Computed values

crystal & system & method & remark & lowest principal value of the saddle's elastic dipole less the ground state's orientation average (positive if it expands the crystal) [eV] & middle principal value of the saddle's elastic dipole less the ground state's orientation average (positive if it expands the crystal) [eV] & highest principal value of the saddle's elastic dipole less the ground state's orientation average (positive if it expands the crystal) [eV] \\
\hline
argutite (germanium(IV) oxide) & calcium interstitial migration, path: the lowest for long-range travel along one line, charge +2 & DFT (PBEsol) & a rival form or path lies close; not checked against measurements & -18.3 & 0.7 & 11.2 \\